Q: What does r²SCAN+U give for F₅NiRu (C2/c)?
A: The mean Bader basin volume (Ni) is 10.3 Å³, the mean Bader basin volume (Ru) is 13.1 Å³ and the mean Bader basin volume (F) is 14.3 Å³.

Q: What does r2SCAN meta-GGA give for O₁₂P₂SeTi₂ (Cc)?
A: The mean Bader basin volume (Ti) is 6.8 Å³, the mean Bader basin volume (P) is 2.8 Å³, the mean Bader basin volume (Se) is 8.0 Å³ and the mean Bader basin volume (O) is 16.0 Å³.

Q: What does r2SCAN meta-GGA give for Cu₂P₂Zr (Cmcm)?
A: The mean Bader basin volume (Zr) is 12.8 Å³, the mean Bader basin volume (Cu) is 11.5 Å³ and the mean Bader basin volume (P) is 17.8 Å³.

Task: estimate the r²SCAN+rVV10 result for Na₃Se₆TaTl₂ (C2/m).
Answer: mean Bader basin volume (Na) 9.7 Å³, mean Bader basin volume (Tl) 23.9 Å³, mean Bader basin volume (Ta) 13.7 Å³ and mean Bader basin volume (Se) 34.0 Å³

Task: estimate the r2SCAN meta-GGA result for Ir₂O₆Pb (P3̄1m).
Answer: mean Bader basin volume (Pb) 20.6 Å³, mean Bader basin volume (Ir) 11.8 Å³ and mean Bader basin volume (O) 12.9 Å³

Task: estimate the r2SCAN meta-GGA result for Ca2LaGaN (P4/mmm).
Answer: mean Bader basin volume (Ca) 15.0 Å³, mean Bader basin volume (La) 25.0 Å³, mean Bader basin volume (Ga) 46.1 Å³ and mean Bader basin volume (N) 18.1 Å³

Q: What does r2SCAN meta-GGA give for AlAu₂Zn (P4mm)?
A: The mean Bader basin volume (Au) is 23.1 Å³, the mean Bader basin volume (Zn) is 12.1 Å³ and the mean Bader basin volume (Al) is 7.3 Å³.

Task: estimate the r2SCAN meta-GGA result for AuSc₂Y (Cmcm).
Answer: mean Bader basin volume (Y) 21.7 Å³, mean Bader basin volume (Sc) 19.3 Å³ and mean Bader basin volume (Au) 38.4 Å³

Task: estimate the r²SCAN+rVV10 result for BiY₃ (P4₂/n).
Answer: mean Bader basin volume (Y) 26.5 Å³ and mean Bader basin volume (Bi) 43.8 Å³

Q: What does r2SCAN meta-GGA give for YCu5Zn7 (Imm2)?
A: The mean Bader basin volume (Y) is 15.1 Å³, the mean Bader basin volume (Cu) is 13.5 Å³ and the mean Bader basin volume (Zn) is 14.3 Å³.

Task: estimate the r2SCAN meta-GGA result for Cu₂NiZn₅ (I4/mmm).
Answer: mean Bader basin volume (Ni) 13.1 Å³, mean Bader basin volume (Cu) 12.5 Å³ and mean Bader basin volume (Zn) 12.4 Å³

Q: What does r2SCAN meta-GGA give for AlCu₂Hf₂ (P4/mbm)?
A: The mean Bader basin volume (Hf) is 14.8 Å³, the mean Bader basin volume (Cu) is 19.0 Å³ and the mean Bader basin volume (Al) is 15.2 Å³.

Q: What does r²SCAN+rVV10 give for In₂S₄Zn (R3m)?
A: The mean Bader basin volume (Zn) is 13.4 Å³, the mean Bader basin volume (In) is 16.9 Å³ and the mean Bader basin volume (S) is 27.9 Å³.

Task: estimate the r2SCAN meta-GGA result for Sc3FeC4 (Immm).
Answer: mean Bader basin volume (Sc) 9.6 Å³, mean Bader basin volume (Fe) 12.1 Å³ and mean Bader basin volume (C) 12.3 Å³

Task: estimate the r2SCAN meta-GGA result for ScPt2Cu (P4/mmm).
Answer: mean Bader basin volume (Sc) 9.2 Å³, mean Bader basin volume (Pt) 19.6 Å³ and mean Bader basin volume (Cu) 11.8 Å³

Q: What does r²SCAN+rVV10 give for Cl₆KMgY (P3̄1c)?
A: The mean Bader basin volume (K) is 21.6 Å³, the mean Bader basin volume (Y) is 13.9 Å³, the mean Bader basin volume (Mg) is 5.5 Å³ and the mean Bader basin volume (Cl) is 34.9 Å³.

Q: What does r2SCAN meta-GGA give for AlSi₂Sr₂ (C2/m)?
A: The mean Bader basin volume (Sr) is 20.9 Å³, the mean Bader basin volume (Al) is 18.2 Å³ and the mean Bader basin volume (Si) is 35.5 Å³.

Task: estimate the r2SCAN meta-GGA result for AlAu₃Ga₂ (Pmmn).
Answer: mean Bader basin volume (Au) 23.3 Å³, mean Bader basin volume (Ga) 13.5 Å³ and mean Bader basin volume (Al) 7.1 Å³

Q: What does r2SCAN meta-GGA give for NpP₃Zn₃ (P6₃/mmc)?
A: The mean Bader basin volume (Np) is 20.6 Å³, the mean Bader basin volume (Zn) is 14.4 Å³ and the mean Bader basin volume (P) is 24.4 Å³.

Q: What does r²SCAN+rVV10 give for Cs₃I₄Re₃S₄ (Fm3̄m)?
A: The mean Bader basin volume (Cs) is 38.9 Å³, the mean Bader basin volume (Re) is 13.6 Å³, the mean Bader basin volume (S) is 25.3 Å³ and the mean Bader basin volume (I) is 55.2 Å³.

Task: estimate the r2SCAN meta-GGA result for Sc2Ir3Si4 (Cmce).
Answer: mean Bader basin volume (Sc) 10.6 Å³, mean Bader basin volume (Ir) 21.9 Å³ and mean Bader basin volume (Si) 12.4 Å³

Task: estimate the r2SCAN meta-GGA result for AlHfIr₂La (I4̄m2).
Answer: mean Bader basin volume (La) 21.2 Å³, mean Bader basin volume (Hf) 14.3 Å³, mean Bader basin volume (Ir) 29.8 Å³ and mean Bader basin volume (Al) 7.9 Å³

Task: estimate the r2SCAN meta-GGA result for GaYZn₂ (Amm2).
Answer: mean Bader basin volume (Y) 16.1 Å³, mean Bader basin volume (Zn) 18.0 Å³ and mean Bader basin volume (Ga) 20.7 Å³

Task: estimate the r2SCAN meta-GGA result for Ga₂Sr₃Zn₄ (C2/m).
Answer: mean Bader basin volume (Sr) 21.7 Å³, mean Bader basin volume (Zn) 24.2 Å³ and mean Bader basin volume (Ga) 27.7 Å³

Task: estimate the r2SCAN meta-GGA result for La₃Rh₂Si₄ (C2/m).
Answer: mean Bader basin volume (La) 22.0 Å³, mean Bader basin volume (Rh) 24.4 Å³ and mean Bader basin volume (Si) 20.6 Å³

Q: What does r2SCAN meta-GGA give for As₄Mn₃Rh (P2/m)?
A: The mean Bader basin volume (Mn) is 11.6 Å³, the mean Bader basin volume (Rh) is 16.4 Å³ and the mean Bader basin volume (As) is 21.8 Å³.

Q: What does r2SCAN meta-GGA give for CoFeTi₂ (Fm3̄m)?
A: The mean Bader basin volume (Ti) is 9.9 Å³, the mean Bader basin volume (Fe) is 16.7 Å³ and the mean Bader basin volume (Co) is 16.5 Å³.

Q: What does r²SCAN+U give for AgCu₂F₆ (C2/m)?
A: The mean Bader basin volume (Ag) is 15.7 Å³, the mean Bader basin volume (Cu) is 9.0 Å³ and the mean Bader basin volume (F) is 13.5 Å³.

Task: estimate the r²SCAN+U result for NiO₆Pb₂Te (Fm3̄m).
Answer: mean Bader basin volume (Pb) 19.1 Å³, mean Bader basin volume (Ni) 8.4 Å³, mean Bader basin volume (Te) 8.1 Å³ and mean Bader basin volume (O) 12.0 Å³

Q: What does r2SCAN meta-GGA give for Pt₃Rh₄Zn (C2/m)?
A: The mean Bader basin volume (Rh) is 14.0 Å³, the mean Bader basin volume (Pt) is 16.0 Å³ and the mean Bader basin volume (Zn) is 10.1 Å³.

Q: What does r2SCAN meta-GGA give for Ge₄Ir₂LaSr (Amm2)?
A: The mean Bader basin volume (Sr) is 18.2 Å³, the mean Bader basin volume (La) is 22.1 Å³, the mean Bader basin volume (Ir) is 23.8 Å³ and the mean Bader basin volume (Ge) is 20.2 Å³.

Q: What does r2SCAN meta-GGA give for Cs₃LaNb₂O₈ (P3̄m1)?
A: The mean Bader basin volume (Cs) is 35.7 Å³, the mean Bader basin volume (La) is 19.1 Å³, the mean Bader basin volume (Nb) is 11.6 Å³ and the mean Bader basin volume (O) is 19.2 Å³.